compound, space group, system, theory, remark, result
Al8CoSc2, P4/mmm, "Ti_Sc, 1-in-8 replacement", DFT-PBEsol, -, ΔE_sub 0.4 eV
Mg2Rb4IClBr6, C2/m, -, DFT-HSE06, -, calculated Eg 4.4 eV
Ti2HfMgO7, C2, -, DFT-r2SCAN, -, calculated largest gap near EF 4.283 eV; calculated highest occupied to lowest unoccupied eigenvalue gap 4.283 eV
PbMnTeO6(11-20) surface, P312, t_film = 10.2 Å, WC, not the ground state, ionisation energy 5.9 eV
MgBaSi(010) surface, Pnma, t_film = 11.9 Å, DFT-PBEsol, -, surface formation energy 0.8 J m⁻²
In2PAs(010) surface, Pmn21, t_film = 17.0 Å, DFT-HSE06, -, calculated minimum direct energy gap 1.294 eV
lithium hexafluoroplatinate(IV) (Li2PtF6), P42/mnm, "(100) surface plane, t_film = 4.6 Å", DFT-PBEsol, -, calculated minimum direct energy gap 1.121 eV
ScIn5N6, P3m1, "neutral In vacancy (site 4 of 5), 36-atom cell, from the pure elements", MACE-MPA-0 (machine-learned potential), -, defect formation energy 4.3 eV